First-principles data

C<sub>3</sub>H<sub>9</sub>ClSi [No. 11], (100) in-plane biaxial strain of +2% / HSE06+D3 / longest center-to-vertex distance in the Cl coordination polyhedron 2.100 Å / out-of-plane strain ε<sub>⊥</sub> for the (100) orientation -0.894 %